First-principles data

Crystal & Symmetry & Functional & Shear modulus [GPa] & E [GPa] \\
\hline
C₆Mo₂Sb₂Ti₇ & #12 & r²SCAN & 99 & 247 \\